First-principles data

r²SCAN + Landauer transport run on O interstitial at the asymmetric Σ75 (3 -4 0)/(2 -11 10) grain boundary in fcc Ir (misorientation 52.2°), site ranked 3 of 132 from the most stable by a learned potential, 0.9 solute atoms per nm² (remark: this method missed its lab check on pure metals' clean boundaries) finished: ΔRA relative to the clean boundary = 0.071 fΩ m², RA product = 0.658 fΩ m², mean electron reflectance with the (3 -4 0) grain as the incident side = 57.4 %, mean electron reflectance with the (2 -11 10) grain as the incident side = 56.8 %, Landauer G/A = 0.8683 ×10¹⁵ S/m²
rev-vdW-DF2 run on HI on a (2×2)-O overlayer at hcp hollows on Ru(0001), θ_O = 1/4 ML, coverage 0.99 per nm², reacted: split into I (on Ru) and H (on Ru), 1 I-H bond opened (remark: not checked against measurements; other products may be lower) finished: reactive adsorption energy from the gas (negative if exothermic) = -2.18 eV
r²SCAN on HSE06 geometries run on theta-Al2O3 [C2/m], vacancy of Al next to a vacancy of O, charge +1, spin 1, on the Al site with 4 O at a mean 1.77 Å and the O site with 3 Al at a mean 1.83 Å, about C1 symmetry, nucleus: Al with 4 O at 1.76 to 1.79 Å, 6.04 Å from the atom with the most spin (remark: the isotropic part lacks core polarization) finished: a_iso(²⁷Al) = -7.92 MHz, ²⁷Al dipolar hyperfine coupling b (A∥ = a_iso + 2b) = 0.40 MHz
HSE run on 2H-WSe2 [P63/mmc], In substituting for W (In_W) finished: shortest In–Se bond length, q = 0 = 2.65 Å, displacement of In from the lattice site in charge state 0 = 0.10 Å, shortest In–Se bond length, q = -1 = 2.65 Å, displacement of In from the lattice site in charge state -1 = 0.07 Å, shortest In–Se bond length, q = -2 = 2.62 Å, displacement of In from the lattice site in charge state -2 = 0.10 Å
optB88-vdW//r²SCAN+rVV10 run on clean TiN(100) surface, reaction WCl5 → WCl4* + Cl* at a full inhibitor layer of acetylacetone (enol) (bound by Hacac → C5H7O2* + ½ H2; 3.4 per nm²), 1.78 nm² cell (remark: not checked against measurements; the adsorbed precursor is ionized, so this holds only at about one per cell) finished: activation barrier from the adsorbed state = 1.72 eV
ωB97X-D3(BJ) run on gaseous HfClBr2⁻, singlet, anion of: dibromochlorohafnium finished: Hirshfeld charge of the hafnium atom = -0.04 e, Hirshfeld charge of the chlorine atom = -0.31 e, charge on each bromine atom by Hirshfeld partitioning = -0.32 e
GGA-PBEsol run on calcium- and hafnium-codoped wurtzite GaN, with 8.33% and 8.33% of cation sites occupied, respectively, (0001) film at -2% biaxial strain, one quasi-random Ga40Ca4Hf4N48 cell (remark: not checked against measurements) finished: cell parameter a = 3.201 Å, c = 5.307 Å
DD-RSH-CAM run on Si, substitutional Fe dopant (Fe_Si) (remark: this method missed its lab check on levels) finished: free-to-bound emission linewidth at 300 K (hole capture in charge state -1) = 0.19 eV
optB88-vdW//r²SCAN+rVV10 run on Si0.5Ge0.5(100), with OH on each dimer's Si and H on its Ge, on alternate sides of the row, aniline adsorbed, 1.22 nm² cell (remark: not checked against measurements; one random arrangement of the alloy) finished: energy of molecular adsorption, with negative values meaning bound = -0.86 eV
r²SCAN run on a-InGaZnO4 model prepared by cooling at 3 K/ps, H atom (neighbours Zn at 1.74 Å (which has 4 O), In at 1.85 Å (4 O); nearest O at 2.42 and 2.50 Å) at an O vacancy holding one H (charge -1; as H on metal; the missing O was bonded to 2 Ga and 1 Zn; nearest metals Zn at 1.4 Å, Ga at 1.4 Å, Ga at 2.0 Å, Zn at 3.4 Å and Zn at 3.7 Å) (remark: such values missed their lab check, which had only other elements; a learned potential made the glass; it may ionize in a larger cell; metals trap two of the electrons, and in HSE06 such forms are almost never as stable as charge +1; the sign means little, as η is near 1) finished: C_Q (e²qQ/h) of ²H = 0.039 MHz, asymmetry parameter of the nuclear quadrupole interaction = 0.91
r²SCAN+rVV10 run on amorphous SiO2 with 4.1 OH per nm², reaction Ru(chd)(CO)3 → Ru(chd)(CO)2* + CO (Ru(chd)(CO)3 = tricarbonyl(1,3-cyclohexadiene)ruthenium), 1.45 nm² cell (remark: one patch of a glass that a learned potential made; the slab has a lower form) finished: product-state length of the newly formed Ru–O bond = 2.40 Å
LAK ΔSCF on r²SCAN geometries run on Mo(110)/m-HfO2(010)/Mo(110) (+5.6 O/nm²), Mo atom (bonded to 10 Mo at 2.58 to 3.21 Å and 2 Hf at 3.18 to 3.65 Å; 2.0 Å from the defect's centre; in the electrode's outer plane) at an O vacancy (1.9 Å into the monoclinic HfO2(010) from the electrode's outer plane) in a stack (remark: atoms' shifts narrowly missed their lab check; one small model of the interface) finished: Mo 3d5/2 core-level binding energy referenced to EF and calibrated against one experimental peak = 227.75 eV, Mo 3d XPS peak shift on the binding-energy scale, measured from the mean position inside the defect-free electrode = -0.43 eV
r²SCAN on r²SCAN+rVV10 geometries run on t-HfO2 (101) slab in vacuum (P42/nmc, 2 cation layers), indexed on a 3.6 × 3.6 × 5.2 Å cell, with 4 H2O taken up on each face per 45 Å² cell (remark: not checked against measurements; it may have no barrier to the lower form; sensitive to the arrangement of H; only metastable) finished: absolute vacuum-level difference between the two surfaces = 0.00 eV
PBEsol ΔSCF on r²SCAN+rVV10 geometries run on amorphous Si3N4 with 4.3 NH2 and 4.3 NH per nm², F atom (in C4F5; bonded to C; F-C 1.31 Å; one of 2 alike) of reacted hexafluorobutadiene (split into C4F5 (on N) and F (on Si)), coverage 0.86 per nm² (remark: not checked against measurements; one small patch, and a learned potential made the glass; the surface is metastable, as it has a lower form; other products may be lower) finished: F 1s XPS peak shift on the binding-energy scale (zero at F bonded to C in gas-phase C4F6, with its heavy neighbor 1.31 Å away) = -2.30 eV
PBE0-D3(BJ)//ωB97X-D3(BJ) run on gas-phase DEA pathway from SnO(OH) to the fragment anion OH⁻ and its neutral counterpart SnO (remark: not checked against measurements) finished: 0 K thermochemical threshold energy = 0.42 eV
r²SCAN+rVV10 run on trimethylchlorosilane (TMCS) adsorbed on clean Ta(110), coverage 0.81 per nm², intact (remark: at best metastable, as a reacted form is lower in r2SCAN+rVV10) finished: deformation energy of the substrate = 0.12 eV, E(adsorbate in adsorbed geometry) − E(relaxed free adsorbate) = 0.25 eV, interaction energy between the deformed adsorbate and the deformed surface = -1.28 eV, nonlocal correlation contribution to the adsorption energy (dispersion) = -0.46 eV
CCSD(T)//PBE0-D3(BJ) run on the gas-phase reaction In(NEt2) → In + NEt2 (remark: not checked against measurements; spin-orbit coupling is treated only roughly) finished: bond dissociation enthalpy at 298 K = 247.9 kJ/mol
PBEsol on rescaled r²SCAN geometries run on NiSi2 [Fm-3m], freestanding 3.05 nm thick membrane with (110) surface orientation, made, 16 atomic layers (remark: this method missed its lab check on elements' work functions) finished: electron work function = 4.65 eV
PBE0-D3(BJ) run on gaseous ZrCl(OMe)3 finished: interatomic distance between the central zirconium atom and the chlorine atom of the ligand = 2.393 Å, interatomic distance between the central zirconium atom and the oxygen atom of the ligand = 1.906 Å, IAO atomic charge at the Zr center = 1.54 e, central-atom Zr charge from Bader charge analysis = 2.58 e
r²SCAN run on interstitial B at the tetragonal WSi2(110)/Si-terminated 3C-SiC(111) coincidence interface, most stable interstitial site, one solute atom per 0.71 nm², matched at 4:9 surface cells, rotated by 0.2°, SiC strained by -1.7% and -2.5% (remark: not checked against measurements; an idealized interface, with no sites tried inside the SiC) finished: segregation energy relative to an interstitial site in bulk WSi2 (negative = favourable) = -2.65 eV
HSE run on monoclinic (P21/c) Hf0.5Zr0.5O2 with uncompensated vacancies on 3.12% of the O sites, stress-free, one quasi-random Hf16Zr16O62 cell (remark: not checked against measurements) finished: calculated band gap (counting any defect levels) = 1.78 eV
r²SCAN + T-matrix and Boltzmann transport run on MgO, As substituting for O (As_O), charge -1, no free-carrier scattering, 1e20 defects/cm³ (remark: this method missed its lab check on dopants that give free carriers; the defect's scattering is probably a little low) finished: ⟨τph-def⁻¹⟩ at 2 THz (IFC perturbation only) = 0.37 ns⁻¹, ⟨τph-def⁻¹⟩ at 3 THz (IFC perturbation only) = 2.8 ns⁻¹, ⟨τph-def⁻¹⟩ at 4 THz (IFC perturbation only) = 17 ns⁻¹, ⟨τph-def⁻¹⟩ at 6 THz (IFC perturbation only) = 430 ns⁻¹, ⟨τph-def⁻¹⟩ at 8 THz (IFC perturbation only) = 190 ns⁻¹, ⟨τph-def⁻¹⟩ at 12 THz (IFC perturbation only) = 280 ns⁻¹
transition-state theory on CCSD(T)//PBE0-D3(BJ) run on gas-phase reaction Si(NMe2)(OMe)3 → SiH(OMe)3 + MeN=CH2 (remark: not checked against measurements; a structure keeps a stray imaginary mode) finished: log10 k∞ (s⁻¹) at 200 °C = -24.5, log10 k∞ (s⁻¹) at 300 °C = -18.0, log10 k∞ (s⁻¹) at 400 °C = -13.4
r²SCAN-D4//ωB97X-D3(BJ) run on gaseous Bi(OtBu), name: (tert-butoxo)bismuth (remark: not checked against measurements) finished: VIE = 7.34 eV, adiabatic IP = 7.31 eV, EA_v = 0.98 eV, adiabatic electron affinity (EA_a) = 1.20 eV, anion vertical electron detachment energy (VEDE) = 1.19 eV